Compound; Space group; Theory; Remark; Enthalpy of mixing ΔH_mix from the I4/mmm end members Cs2RuF2Br4 and Cs2RuF2I4 [meV/atom]
Cs2RuF2I3Br; Fmm2; HSE06; doubtful: the cell and its end members may not have kept one structure; 4.342
Cs2RuF2I2Br2; Fmmm; PBEsol; doubtful: the cell and its end members may not have kept one structure; 1.527